Calculated properties

HSE06 on r2SCAN+rVV10 geometries predicts that ZrO2 in the tetragonal P42/nmc structure with Ba replacing 3.12% of the cations, charge-balanced by vacancies on 1.56% of the O sites (in-plane cell vectors of the polar phase's (111) plane scaled by 0% biaxial strain, own orientation of lowest energy, one special quasi-random Zr31BaO63 cell) (remark: not checked against measurements) has a calculated electronic band gap (counting any defect levels) of 5.5 eV.

r2SCAN+rVV10 predicts that hafnium-alloyed rutile TiO2 containing 1 Hf in place of Ti per 8 formula units (fully strained epitaxial (101) film on MoO2, P1 phase) (remark: not checked against measurements; for one orientation of the dopants) has a calculated electronic band gap of 2.5 eV.

DD-PBE0 on r2SCAN+rVV10 geometries gives the 8-formula-unit perovskite BaTiO3 cell containing 2 Nb in place of Ti and 1 vacant Ba site (lowest-energy config. found, stress = 0, SG Cm) (remark: not checked against measurements) a calculated electronic band gap of 3.4 eV.

HSE06 hybrid DFT predicts that La-Mo co-doped m-ZrO2 (P21/c), 6.25 cat% La and 3.12 cat% Mo (0 GPa, Zr29La2MoO64 quasirandom supercell, single configuration) (remark: not checked against measurements) has a calculated electronic band gap (counting any defect levels) of 3.7 eV.

HSE06 on r2SCAN+rVV10 geometries gives rock-salt AlN co-doped with 4.17 at.% Mg and 2.08 at.% V (cation basis) (0 GPa, Al45Mg2VN48 quasirandom supercell, single configuration) (remark: this method missed its lab check) a calculated electronic band gap (counting any defect levels) of 1.5 eV.

HSE06 hybrid DFT gives P21/c-phase Hf0.5Zr0.5O2 with 3.12% of cation sites La, 3.12% of cation sites Ga and 1.56% of O sites vacant to compensate charge (0 GPa, Hf15Zr15LaGaO63 quasirandom supercell, single configuration) (remark: not checked against measurements) a calculated electronic band gap (counting any defect levels) of 5.1 eV.

HSE06 on r2SCAN+rVV10 geometries predicts that Y-substituted polar orthorhombic ZrO2 with Y on 6.25% of cation sites and 1.56% of the O sites vacant to compensate it (stress-free, one Zr30Y2O63 SQS, homogeneous ferroelectric reversal, oxygen shifting across the cation planes via the Pbcm phase) has a calculated electronic band gap (at the transition state) of 4.7 eV.

optB86b-vdW gives an AbA CaC AbA stacked MoSe2/MoSe2/WSe2 heterostructure with WSe2 on top (stacking notation starts at the bottom, capitals mark anions, common in-plane lattice imposed on the layers) (remark: not checked against measurements) a calculated electronic band gap of 1.1 eV.

HSE06 hybrid DFT gives tetragonal P42/nmc HfO2 with Ti substituting 3.12% of the cations (0 GPa, Hf31TiO64 quasirandom supercell, single configuration) (remark: not checked against measurements) a calculated electronic band gap (counting any defect levels) of 5.4 eV.

HSE06 on r2SCAN+rVV10 geometries gives rock salt Al0.67Sc0.33N with Ga on 8.33% of the cation sites (stress-free, one quasi-random Al28Sc16Ga4N48 cell) (remark: this method missed its lab check) a calculated electronic band gap (counting any defect levels) of 2.6 eV.

HSE06 on r2SCAN+rVV10 geometries predicts that orthorhombic antipolar ZrO2 (space group No. 61, Pbca) containing titanium on 25% of its cation sites (0 GPa, Zr24Ti8O64 quasirandom supercell, single configuration) (remark: not checked against measurements) has a calculated electronic band gap (counting any defect levels) of 4.2 eV.

HSE06 on r2SCAN+rVV10 geometries predicts that antipolar ZrO2 (orthorhombic, Pbca, No. 61) with an overall Ce cation-site occupancy of 6.25% and dopants filling consecutive cation planes in sequence parallel to the polar phase's ac plane (fully relaxed Zr30Ce2O64 supercell) (remark: not checked against measurements) has a calculated electronic band gap (counting any defect levels) of 4.1 eV.

DFT (PBEsol) predicts that rocksalt GaN co-doped with 2.08% Zn on the cation sublattice and 2.08% O on the anion sublattice (0 GPa, Ga47ZnN47O quasirandom supercell, single configuration) (remark: the same calculation in HSE06 missed its lab check) has a calculated electronic band gap (counting any defect levels) of 0.5 eV.

DFT-LDA gives 4L MoS2 (AbA BaB AbA BaB) (atomic planes listed from the bottom, A/B/C for anions and a/b/c for cations) (remark: not checked against measurements) a calculated electronic band gap of 0.9 eV.

DFT (PBEsol) predicts that wurtzite Al0.83Sc0.17N doped with 12.5% Y on the cation sites (0 GPa, Al34Sc8Y6N48 quasirandom supercell, single configuration) (remark: the same calculation in HSE06 missed its lab check) has a calculated electronic band gap (counting any defect levels) of 3.2 eV.

DFT (PBEsol) predicts that monoclinic (P21/c) HfO2 with Sc on 6.25% of the cation sites and Ta on 6.25% of the cation sites (stress-free, one quasi-random Hf28Sc2Ta2O64 cell) (remark: not checked against measurements) has a calculated electronic band gap (counting any defect levels) of 3.6 eV.

HSE06 on r2SCAN+rVV10 geometries gives Al0.67Sc0.33N with 16.7% cation-site B doping in the layered-hexagonal (h-BN-type) phase, layers held planar (εxx = εyy = +3% referred to the wurtzite phase's (0001) plane, one SQS realization, Al24Sc16B8N48) (remark: this method missed its lab check) a calculated electronic band gap (counting any defect levels) of 2.6 eV.

DFT-LDA predicts that layered hexagonal (held flat) Al0.67Sc0.33N with B on 2.08% of the cation sites (stress-free, one quasi-random Al31Sc16BN48 cell) (remark: the same calculation in HSE06 missed its lab check) has a calculated electronic band gap (counting any defect levels) of 1.4 eV.

HSE06 on r2SCAN+rVV10 geometries gives monoclinic (P21/c) ZrO2 with Ge on 6.25% of the cation sites (clamped to the polar phase's (001) plane at +3% biaxial strain, in its own lowest orientation, one quasi-random Zr30Ge2O64 cell) (remark: not checked against measurements) a calculated electronic band gap (counting any defect levels) of 5.2 eV.

r2SCAN+rVV10 predicts that Sr-doped m-Hf0.5Zr0.5O2 (P21/c), 6.25 cat% Sr, with 3.12% compensating O vacancies (in-plane cell vectors of the polar phase's (001) plane scaled by -2% biaxial strain, own orientation of lowest energy, one special quasi-random Hf15Zr15Sr2O62 cell) (remark: not checked against measurements) has a calculated electronic band gap (counting any defect levels) of 4.3 eV.

DFT-LDA predicts that gadolinium- and scandium-doped Pca2_1 Hf0.5Zr0.5O2 with the two dopants on 6.25% and 6.25% of the cation sites respectively and 3.12% of the O sites vacant for charge compensation (0 GPa, Hf14Zr14Gd2Sc2O62 quasirandom supercell, single configuration) (remark: not checked against measurements; the polar phase is strongly distorted; 4f levels left out) has a calculated electronic band gap (counting any defect levels) of 3.9 eV.

HSE06 on r2SCAN+rVV10 geometries predicts that KTaO3 with the perovskite structure (epitaxial (001) film, -3% in-plane biaxial strain, P4mm symmetry) (remark: not checked against measurements; functionals give different space groups) has a calculated electronic band gap of 3.8 eV.

r2SCAN meta-GGA predicts that nonpolar Pbcn HfO2 with cation-site fractions of 12.5% Mo and 6.25% compensating vacancies (0 GPa, Hf26Mo4O64 quasirandom supercell, single configuration) (remark: not checked against measurements) has a calculated electronic band gap (counting any defect levels) of 2.7 eV.

HSE06 on r2SCAN+rVV10 geometries predicts that polar Pca2₁ HfO2 with cation-site Y and anion-site F fractions of 12.5% and 6.25% respectively (fully relaxed at zero stress, one Hf28Y4O60F4 special quasirandom structure, uniform switching path that exchanges the polar and spacer layers) (remark: another path to the same state is lower) has a calculated electronic band gap (at the transition state) of 6.5 eV.

DFT-LDA gives O-deficient orthorhombic Pca2_1 ZrO2 with uncompensated vacancies on 3.12% of the O sites (epitaxial (001) film, in-plane biaxial strain of -2%, Zr32O62 supercell) (remark: not checked against measurements) a calculated electronic band gap (counting any defect levels) of 1.3 eV.

r2SCAN meta-GGA gives Hf0.5Zr0.5O2 in the tetragonal P42/nmc structure with Mg replacing 3.12% of the cations, charge-balanced by vacancies on 1.56% of the O sites (in-plane cell vectors of the polar phase's (001) plane scaled by -2% biaxial strain, own orientation of lowest energy, one special quasi-random Zr16Hf15MgO63 cell) (remark: not checked against measurements; the tetragonal cell has distorted in this method) a calculated electronic band gap (counting any defect levels) of 4.6 eV.

HSE06 on r2SCAN+rVV10 geometries predicts that rutile TiO2 ((001) film clamped to the lattice of MoO2, space group I-4) (remark: not checked against measurements) has a calculated electronic band gap of 3.8 eV.

HSE06 on r2SCAN+rVV10 geometries gives wurtzite-type AlN with zinc substituted on 16.7% and silicon on 16.7% of the cation sites ((0001) film, +1% epitaxial strain, one Al32Zn8Si8N48 SQS supercell) (remark: this method missed its lab check) a calculated electronic band gap (counting any defect levels) of 3.9 eV.

r2SCAN+rVV10 predicts that Hf0.5Zr0.5O2, polar orthorhombic phase (Pca21) (in-plane cell vectors of the polar phase's (001) plane scaled by +3% biaxial strain, own orientation of lowest energy, one special quasi-random Hf16Zr16O64 cell) (remark: not checked against measurements) has a calculated electronic band gap of 4.5 eV.

HSE06 on r2SCAN+rVV10 geometries predicts that zincblende GaN with 6.25% Hf and 2.08% charge-compensating vacancies on the cation sublattice (0 GPa, Ga44Hf3N48 quasirandom supercell, single configuration) (remark: this method missed its lab check) has a calculated electronic band gap (counting any defect levels) of 2.3 eV.

r2SCAN meta-GGA predicts that antipolar orthorhombic (Pbca) Hf0.5Zr0.5O2 with Sc on 6.25% of the cation sites and compensating vacancies on 1.56% of the O sites (clamped to the polar phase's (001) plane at +2% biaxial strain, in its own lowest orientation, one quasi-random Hf15Zr15Sc2O63 cell) (remark: not checked against measurements) has a calculated electronic band gap (counting any defect levels) of 4.1 eV.

DFT (PBEsol) gives wurtzite GaN doped with 4.17% La on the cation sites (0 GPa, Ga46La2N48 quasirandom supercell, single configuration) (remark: the same calculation in HSE06 missed its lab check) a calculated electronic band gap (counting any defect levels) of 1.7 eV.